First-principles data

r2SCAN meta-GGA gives an O vacancy near the a-Al2O3/ZnO(11-20) interface (5.3 Å into the amorphous Al2O3 from interface 1, total charge +2, reaction: H in the O vacancy + H on a nearby anion → the vacancy + H2) (remark: one path at one site in one model; the reactants have a lower arrangement; only H's modes are counted, with one too many at the saddle; not checked against measurements) a zero-point correction to the forward barrier (with hydrogen) of -0.073 eV, a zero-point correction to the forward barrier (with deuterium) of -0.052 eV, a zero-point correction to the reverse barrier (with hydrogen) of 0.024 eV, a zero-point correction to the reverse barrier (with deuterium) of 0.017 eV, a zero-point correction to the reaction energy (with hydrogen) of -0.097 eV and a zero-point correction to the reaction energy (with deuterium) of -0.068 eV. HISS gives V_O–N complex near the a-Al2O3/a-InGaZnO4 interface (6.6 Å into the amorphous InGaZnO4 from interface 2) (remark: one site in one model; a lower structure may be missing; the defect moves or rebonds away from this site; includes a wider rearrangement of the stack; an unsure charge correction; not checked against measurements) a passivation reaction energy (negative if exothermic) exchanging atoms with N2 molecules (Fermi level at mid-gap of amorphous InGaZnO4) of -0.53 eV and a passivation reaction energy (negative if exothermic) from NH3, releasing 3/2 H2 (Fermi level at mid-gap of amorphous InGaZnO4) of 0.70 eV. r²SCAN+rVV10 on rev-vdW-DF2 geometries gives an ordered monolayer of the thiol C12H26S (R-SH → RS* + ½ H2, R = dodecyl) on bare (110) surface of NiAl (4.33 molecules per nm², 1 per cell) (remark: this kind of calculation missed its lab check; such changes were mostly too negative) a change in work function on coating of -1.41 eV. LAK on r²SCAN geometries predicts that an O atom (bonded to 1 In and 2 Ga; 2.66 Å from the defect) at an O vacancy (charge +2; the missing O was bonded to 3 Ga; nearest metals Ga at 2.1 Å, Ga at 2.4 Å, Ga at 2.5 Å, In at 3.2 Å and Ga at 3.3 Å) in amorphous indium-gallium oxide (1:2 In:Ga) (remark: such values missed their lab check; a learned potential made the glass) has a quadrupole coupling C_Q of ¹⁷O of 5.04 MHz. RPBE//rev-vdW-DF2 gives CH on Si-terminated Mo3Si(110) with 11.1 C atoms per nm² preadsorbed (1.35 nm² cell) (remark: the same calculation in rev-vdW-DF2 missed its lab check on clean surfaces; the surface itself rearranges; the layer rearranges into a lower form than its reference; an adsorbed state may be short-lived; may include a further rebuilding of the surface) a formation energy (against CH4(g) and H2(g)) of 1.46 eV and a change in adsorption energy from the clean surface (positive if weaker) of -0.21 eV. DD-PBE0 on HSE06 geometries predicts that Ga on Zr's site next to a vacancy of O in monoclinic ZrO2 (space group P21/c) (charge 0, spin 1/2, on the O site with 3 Zr at a mean 2.09 Å, about C1 symmetry, nucleus: O with 4 Zr at 2.11 to 2.28 Å, 4.97 Å from the atom with the most spin) (remark: this charge is never the stable one) has an isotropic ¹⁷O hyperfine coupling a of -6.25 MHz, an axial ¹⁷O hyperfine coupling b (A∥ = a + 2b) of -1.06 MHz, a quadrupole coupling eQVzz/h of ¹⁷O of -0.74 MHz and a net spin on the atom (in its Voronoi cell) of 0.008 electrons. r2SCAN meta-GGA gives an O atom (bonded to 1 In, 1 Ga and 1 Zn; 3.75 Å from the defect) at an O vacancy (charge 0; the missing O was bonded to 1 In, 1 Ga and 2 Zn; nearest metals Zn at 1.7 Å, In at 1.7 Å, Zn at 1.8 Å, Ga at 2.4 Å and Ga at 3.6 Å) in amorphous In-Ga-Zn-O (In:Ga:Zn = 1:4:1) (remark: not checked against measurements; a learned potential made the glass; with the core hole its sign may differ) an initial-state O 1s binding-energy shift (relative to its element's mean in the defect-free film) of -0.39 eV and an initial-state O 1s binding-energy shift (relative to the same atom without the defect) of -0.01 eV. r2SCAN meta-GGA predicts that Hf substituting for Ni in amorphous Ni50Zr50 (mean over sites) (remark: not checked against measurements; a learned potential made the glass; some hops differ from the host atom's; only 1 site gave a value; sites were chosen for an easy hop of the host's atom) has a binding energy to a neighbouring Ni vacancy (positive if they attract) of 0.17 eV. binary-encounter-Bethe (BEB) theory on Hartree-Fock orbitals with an ωB97M-V threshold predicts that gaseous Cr(CO)5(PH3) (name: pentacarbonyl(phosphine)chromium) (remark: not checked against measurements; its ionization threshold is unsure) has a total electron-impact ionization cross section at 8 eV of 0.0521 Å², a total electron-impact ionization cross section at 10 eV of 0.585 Å², a total electron-impact ionization cross section at 12 eV of 1.18 Å², a total electron-impact ionization cross section at 15 eV of 2.17 Å², a total electron-impact ionization cross section at 20 eV of 5.15 Å² and a total electron-impact ionization cross section at 30 eV of 11.6 Å². r²SCAN + Landauer transport predicts that the fcc Ir Σ9 (114)[1-10] symmetrical tilt grain boundary containing Cl (substituting for Ir, 0.8 solute atoms per nm²) (remark: this method missed its lab check on pure metals' clean boundaries; a lower structure may exist; may not be converged) has a specific resistance added to the clean boundary's of 0.024 fΩ m², a specific resistance of 0.574 fΩ m², a mean electron reflection probability of 54.0 % and a Landauer conductance per area of 0.9404 ×10¹⁵ S/m². r2SCAN meta-GGA gives an O atom (bonded to 2 In and 2 Zn; 3.21 Å from the defect) at an O vacancy (charge +2; the missing O was bonded to 4 In; nearest metals In at 2.6 Å, In at 2.7 Å, In at 2.7 Å, In at 2.8 Å and Zn at 3.4 Å) in amorphous indium-zinc oxide (1:1 In:Zn) (remark: not checked against measurements; a learned potential made the glass; includes a lasting rearrangement of the glass; without the cell's charged background, about 0.2 eV higher per unit of positive charge; with the core hole its sign may differ) an initial-state O 1s binding-energy shift (relative to its element's mean in the defect-free film) of 0.56 eV and an initial-state O 1s binding-energy shift (relative to the same atom without the defect) of 0.18 eV. r2SCAN meta-GGA predicts that one impact of a neutral 50 eV Ar atom on bare amorphous Al2O3 (incident along the normal, aimed at a point 0.1 Å from the highest Al atom, on a line that passes 0.10 Å from Al 0.5 Å below the top and 1.69 Å from O at the top, slab at 0 K, at the moment of the greatest force on the projectile) (remark: not checked against measurements; one trajectory, not a mean; a learned potential made the glass) has a potential energy (relative to the slab at rest and the projectile far away) of 24.39 eV. r²SCAN+rVV10 predicts that polar orthorhombic (Pca21) HfO2 with Sr on 6.25% of the cation sites and compensating vacancies on 3.12% of the O sites ((001) film at 0% biaxial strain, one quasi-random Hf30Sr2O62 cell, uniform polarization reversal with the polar and spacer layers swapping roles) has a mean travel of the anions relative to the cations of 0.511 Å and an effective charge of an anion over its travel of -1.96 e. r²SCAN with HSE06 band edges predicts that interstitial Au in 3C-SiC (space group F-43m) (in the growth that favours it most, with chemical potentials relative to the elements of 0 eV for Au) (remark: a lower state may be missing; the guest may have taken a host atom's site; not checked against measurements) has a formation energy with Fermi level at valence band top (charge +2) of 7.45 eV. harmonic transition-state theory on RPBE//rev-vdW-DF2 gives the reaction SiH4* + F* → SiH3* + HF* on Si-terminated NbSi2(10-12) precovered with 16.3 F per nm² (1.53 nm² cell) (remark: the surface itself rearranges; the layer rearranges into a higher form than its reference, and a lower one may exist; the layer has a lower arrangement that the search missed; may include a further rebuilding of the surface; only an estimate, as no saddle converged) a log10 of the backward rate constant in s⁻¹ (300 °C, per site at unit coverages) of 4.6. DFT (PBEsol) predicts that Ca/Si co-substituted wurtzite AlN with cation-site fractions of 16.7% Ca and 16.7% Si ((0001) film at -1% biaxial strain, one quasi-random Al32Ca8Si8N48 cell, uniform polarization reversal through the layered hexagonal structure) (remark: the same calculation in r2SCAN+rVV10 missed its lab check; real films switch at far lower fields) has an intrinsic coercive field from the path's steepest slope (forward) of 46.4 MV/cm and an intrinsic coercive field from the path's steepest slope (backward) of 48.2 MV/cm. ωB97M-V/SMD//B3LYP-D4 gives Si–Ge bond oxidation in Si(GeH3)3-GeH3 (SiGe model cluster) by aqueous ClO⁻ (3 further explicit waters, etchant at 1 mol/L, one-step oxidation) (remark: this method missed its lab check) an electronic energy of the reactant complex relative to the separated reactants of -28.1 kJ/mol, an electronic energy of the transition state relative to the separated reactants (Si-O forms, Ge-O forms, Si-Ge breaks and O-Cl breaks) of 8.5 kJ/mol and an electronic energy of the product complex relative to the separated reactants of -424.8 kJ/mol. r2SCAN meta-GGA predicts that an O atom (bonded to 4 Zn; 3.18 Å from the defect) at an O vacancy (charge 0; the missing O was bonded to 3 In and 1 Zn; nearest metals Zn at 1.8 Å, In at 1.8 Å, In at 2.5 Å, In at 2.7 Å and Zn at 3.8 Å) in amorphous indium-zinc oxide (2:1 In:Zn) (remark: such values missed their lab check; a learned potential made the glass) has a quadrupole coupling C_Q of ¹⁷O of 1.15 MHz and a field-gradient asymmetry η of 0.35. HSE06 hybrid DFT predicts that a nickel interstitial (Ni_i) in zinc blende GaAs (in its lowest form at each charge) has a relaxation volume (charge 0) of 6.8 Å³, a slope of the formation energy with tensile biaxial strain in the (001) plane (charge 0) of -35 meV/%, a slope of the formation energy with tensile strain under uniaxial stress along [110] (charge 0, minimum over orientations) of -26 meV/% and a slope of the formation energy with tensile strain under uniaxial stress along [110] (charge 0, maximum over orientations) of -9 meV/%. LAK + Landauer transport predicts that the Ni-doped Σ9 (221)[1-10] symmetric tilt grain boundary in bcc Mo (substituting for Mo, 3.36 solute atoms per nm²) (remark: the same calculation in r2SCAN missed its lab check on pure metals' clean boundaries; may not be converged) has a specific resistance added to the clean boundary's of 0.073 fΩ m², a specific resistance of 1.02 fΩ m², a mean electron reflection probability of 53.9 % and a Landauer conductance per area of 0.5298 ×10¹⁵ S/m². optB86b-vdW on r²SCAN geometries gives cadmium substituting for silicon (Cd_Si) in RuSi (space group Pm-3m) (rich limits set by the pure elements or spontaneous vacancies, ignoring other compounds) (remark: not checked against measurements; may not be converged with the cell's size) a solution energy (Ru-rich, Cd from bulk Cd) of 1.37 eV and a solution energy (Si-rich, Cd from bulk Cd) of 1.97 eV. ωB97X-D3(BJ) predicts that the transition state of the gas-phase abstraction Sb(N(CH3)2)3 + CH3 → Sb(CH3NCH2)(N(CH3)2)2 + CH4 (doublet path) has a magnitude of the imaginary frequency of 1434 cm-1, a total Hirshfeld charge on the first reactant's atoms of 0.06 e and a net spin population on the first reactant's atoms of 0.45. r²SCAN+rVV10 gives a single Ni adatom at a B step (with a triangular microfacet) of Cu(111) (remark: this method missed its lab check on metal adatoms) an adsorption energy at the step's foot, from the free atom (negative if bound) of -3.903 eV. r²SCAN+rVV10 predicts that the etch step (*Ge)(*GeH)GeCl2 + HCl(g) → (*Ge)GeCl3 + *GeH2 (HCl breaking the Ge-Ge chain bond; once the site has reacted with 1 HCl) on Ge(110) surface with each topmost Ge atom bonded to one H atom (1.36 nm² cell) (remark: other bonds change too; the saddle covers only a later part of the step; so low a frequency is only rough) has a lower bound on the transition state's imaginary frequency of 116 cm-1. transition-state theory on HSE06-D3(BJ)//r²SCAN+rVV10 gives the reaction OH* + tBuOH → OtBu* + H2O (surface group's replacement) on α-cristobalite SiO2(101) with a single-silanol surface concentration of 4.9 × 10¹⁴ cm⁻² (1.63 nm² cell) (remark: not checked against measurements) a log10 of the rate constant of crossing the barrier in s⁻¹ (from the adsorbed state, 100 °C) of -7.5, a log10 of the rate constant of crossing the barrier in s⁻¹ (from the adsorbed state, 200 °C) of -3.2, a log10 of the rate constant of crossing the barrier in s⁻¹ (from the adsorbed state, 300 °C) of -0.5 and a log10 of the rate constant of crossing the barrier in s⁻¹ (from the adsorbed state, 400 °C) of 1.5. rev-vdW-DF2 predicts that the band of the umbrella of GeH3 bonded to Si (2 modes per cell) at the reacting site after the step Ge2H6(g) → GeH3* + GeH3* (at the two atoms of one dimer (bare Si and bare Si)) on 2×1 Si0.5Ge0.5(001) with an adlayer of hydrogen everywhere but the reacting site (2.5 nm² cell) (remark: the product may have lower forms) has a harmonic wavenumber (intensity-weighted mean) of 745 cm-1. HSE06 hybrid DFT predicts that vacant O site near the boundary between Al2O3 and In0.5Ga0.5As(110) (2.5 Å into the amorphous Al2O3 from interface 2, the lower (110) face of In0.5Ga0.5As against Al2O3, at a site bonded to 3 Al) (remark: one site in one model; includes a wider rearrangement of the stack; not converged with the cell's size; a lower structure may be missing; this method missed its lab check) has a transition level above valence band of In0.5Ga0.5As (+2/0) of 0.12 eV, a transition level below conduction band of In0.5Ga0.5As (+2/0) of 0.40 eV, a transition level above valence band of amorphous Al2O3 (+2/0) of 3.53 eV and a transition level below conduction band of amorphous Al2O3 (+2/0) of 1.91 eV. HSE06 hybrid DFT gives cobalt substituting for silicon (Co_Si) in Si2N2O (space group Cmc21) (charge -2, spin 3/2, about C1 symmetry) a net spin on all the Co atoms of 2.67 electrons, a net spin on all the N atoms of 0.19 electrons, a net spin on all the O atoms of 0.09 electrons and a net spin on all the Si atoms of 0.06 electrons. HSE06 hybrid DFT predicts that a single oxygen vacancy flanked by 2 N that substitute for 2 O, near the interface of amorphous HfO2 on amorphous In3GaZn2O8 (0.5 Å into the amorphous In3GaZn2O8 from interface 1) (remark: one site in one model; involves a charge at which two N have bonded as N2 or its anion; the defect moves or rebonds away from this site) has a net spin moment (charge state +6) of 0.00 μB. ωB97M-V/C-PCM//B3LYP-D4 predicts that the H2C2O4-mediated scission of the Hf–O bond of the HfO2 cluster model Hf(OH)3-OHf(OH)3 in water (3 further explicit waters, etchant at 1 mol/L, a path on which the metal first binds the new group) (remark: this method missed its lab check; the change with temperature is unreliable; the metal has fewer neighbors than in many solids, so may react far more easily than its film; the metal may hold too few waters; ωB97M-V's barriers on metals are below measured ones; forms with a further bridge, which can be much lower, were left out) has a log10 of the Eyring rate per bond in s⁻¹ (80 °C, 1 mol/L of etchant) of 4.7. optB86b-vdW on r²SCAN geometries gives migration of the niobium interstitial in TiTaN2 (space group I41/amd) (an ordered alloy) (remark: not checked against measurements) a migration barrier (in all three dimensions) of 1.88 eV, a solution energy at the highest saddle (against bulk Nb) of 10.12 eV, an energy of the true interstitial above the lowest form, where it takes a host atom's site of 0.77 eV and a migration barrier as a true interstitial, never resting on a host atom's site of 1.11 eV. r²SCAN on HSE06 geometries gives Li on Ga's site next to N on O's site in beta-Ga2O3 (space group C2/m) (charge +1, spin 1, on the Ga site with 4 O at a mean 1.84 Å and the O site with 3 Ga at a mean 1.91 Å, about C1 symmetry, nucleus: O with 3 Ga at 1.80 to 1.95 Å, 2.67 Å from the atom with the most spin) a quadrupole coupling eQVzz/h of ¹⁷O of 5.06 MHz and a net spin on the atom (in its Voronoi cell) of 0.029 electrons.